DFT results

Q: What does DFT (LDA) give for ordered Mg$_{0.2}$Zn$_{0.8}$O (R3m)?
A: The volume per atom is 12 A^3/atom.

Q: What does SevenNet-0 (machine-learned potential) give for CaZn$_{2}$Cu$_{3}$ (Cmmm) (uniaxial strain ε = -3% along [100])?
A: The volume per atom is 16 A^3/atom.

Task: estimate the GFN1-xTB (tight binding) result for NbMoS$_{4}$ (R3m).
Answer: volume per atom 17 A^3/atom

Task: estimate the SCAN result for Ir4Pd4GeSi7 (Pm) (remark: doubtful: it includes the strain energy of another functional's geometry).
Answer: formation enthalpy -0.7 eV/atom

Q: What does rigid-ion Morse (force field) give for TiSiO4 (P-421m) (on the lattice of GeSiO4)?
A: The C$_{44}$ is 164.2 GPa.

Q: What does DFT-PBEsol give for a two-dimensional crystal of MoSTe (remark: doubtful)?
A: The ionization potential is 5.8 eV.

Q: What does GLLB-SC give for Ga2AlAs3 (Imm2) (-1% biaxial strain in the (001) plane)?
A: The direction-averaged hole mass m$_{h}$ (harmonic mean) is 0.177 m₀.

Q: What does DFT-r2SCAN give for Ta$_{2}$NbCo$_{9}$ (P$\bar{3}$m1) (uniaxial strain ε = +3% along [11$\bar{2}$0])?
A: The mean transverse strain ε$_{trans}$ is -0.747 %.

Q: What does DFT-PBE give for CdHgSbCl (P3m1)?
A: The formation enthalpy is -0.3 eV/atom.

Task: estimate the rigid-ion Morse (force field) result for ordered Ge$_{0.25}$Si$_{0.75}$O$_{2}$ (P3) (biaxially strained by +2% in the (10$\bar{1}$0) plane).
Answer: volume per atom 18 A^3/atom

Q: What does DFT-PBE give for TaAl$_{2}$ (Fm$\bar{3}$m)?
A: The lattice parameter along the a axis is 6.265 Å, the calculated density is 6.346 g/cc and the average nearest-neighbour interatomic distance is 2.713 Å.

Task: estimate the SCAN result for ordered Zr$_{0.5}$Ti$_{0.5}$N (P$\bar{6}$m2) (biaxially strained by +0.75% in the (0001) plane).
Answer: volume per atom 11 A^3/atom

Q: What does PET-OMAD-S (machine-learned potential) give for Mg$_{3}$Zn$_{3}$S$_{5}$Te (P3m1)?
A: The lowest ω$_{opt}$(Γ) (< 0 if imaginary) is 27.82 cm-1.

Task: estimate the PET-OMAD-S (machine-learned potential) result for RuAs$_{4}$ (P$\bar{1}$) (remark: without LO-TO splitting).
Answer: highest-frequency Γ mode without LO–TO splitting 294 cm-1

Task: estimate the MS2 result for Te (C2/m) (under an applied pressure of 0.5 GPa) (remark: doubtful: the k-mesh, or the interpolation on it, may be too coarse).
Answer: DOS within ~0.4 eV of E$_{F}$ 0.441 states/eV per atom

Q: What does DFT-PBE give for InGaO$_{3}$ (Cm) (under +0.75% shear between [010] and [100])?
A: The m$_{e}$* is 0.16 m₀.

Task: estimate the DFT-PBEsol result for Ni$_{5}$Mg$_{4}$Ga (P4/m).
Answer: DOS within ~0.2 eV of E$_{F}$ 0.607 states/eV per atom

Task: estimate the DFT-r2SCAN result for CsCl-type ZrZn (remark: without LO-TO splitting).
Answer: highest-frequency Γ mode without LO–TO splitting 177 cm-1

Q: What does DFT (LDA) give for SnCdO$_{2}$ (P4mm)?
A: The volume per atom is 17 A^3/atom.

Q: What does PET-OMat-S (machine-learned potential) give for VTa$_{2}$NbS$_{8}$ (Pmmm) (biaxially strained by -2% in the (001) plane)?
A: The strain energy E$_{s}$ is 13.78 meV/atom and the ⟨σ$_{∥}$⟩ (tension positive) is -5.842 GPa.

Q: What does DFT-PBEsol give for corundum-type In2O3 (R-3c) (remark: doubtful)?
A: The average high-frequency dielectric constant is 5.103 and the n$_{∞}$ (orientational average) is 2.259.
Experimentally, In2O3 (Ia-3) has an electronic permittivity of 3.95. Experimentally, In2O3 (cubic, Tl2O3 type, Ia-3) has a refractive index of 2.08 (at 589.3 nm).

Q: What does SevenNet-l3i5 (machine-learned potential) give for LuScTa$_{2}$O$_{8}$ (P2)?
A: The formation enthalpy is -3.2 eV/atom.

Task: estimate the DFT-PBE result for ordered Mg$_{0.6}$Zn$_{0.4}$S (I4/mmm) (under an applied pressure of 20 GPa).
Answer: computed bandgap energy 0.9 eV

Q: What does PBEsol+U give for SrPbTi$_{2}$O$_{6}$ (I4mm) (remark: doubtful)?
A: The direction-averaged hole mass m$_{h}$ (harmonic mean) is 0.899 m₀.

Task: estimate the SevenNet-0 (machine-learned potential) result for ordered Ge$_{0.25}$Si$_{0.75}$ (P3m1) (biaxially strained by -1% in the (10$\bar{1}$0) plane).
Answer: volume per atom 21 A^3/atom

Q: What does rev-vdW-DF2 give for Ga$_{3}$NSb$_{2}$ (Immm) (fixed In$_{3}$NSb$_{2}$ cell)?
A: The DOS within ~0.2 eV of E$_{F}$ is 0.359 states/eV per atom.

Task: estimate the DFT-PBE result for GePbCSn (P$\bar{4}$m2) (biaxially strained by -0.8% in the (001) plane).
Answer: volume per atom 24 A^3/atom

Q: What does DFT-r2SCAN give for ErAuAl (F-43m)?
A: The net spin moment is 1.1 μB/atom.

Task: estimate the PET-OMat-S+D3(BJ) (machine-learned potential) result for KLaO$_{2}$ (R$\bar{3}$m) (biaxially strained by +1.2% in the (10$\bar{1}$0) plane).
Answer: lowest ω$_{opt}$(Γ) (< 0 if imaginary) 83.91 cm-1

Task: estimate the DFT-r2SCAN result for PbTi$_{2}$SiO$_{8}$ (P3m1) (under an applied pressure of 3 GPa).
Answer: m$_{e}$* 0.84 m₀

Q: What does DFT-PBE give for NbNiSi (F-43m)?
A: The volume per atom is 15 A^3/atom.

Q: What does PET-OMat-S (machine-learned potential) give for NbWRu2O8 (P2/m) (-0.8% biaxial strain in the (100) plane) (remark: doubtful: it relaxed to a cell whose proportions differ from the given one's by over 8%)?
A: The strain energy E$_{s}$ is 0.954 meV/atom and the ⟨σ$_{∥}$⟩ (tension positive) is -1.736 GPa.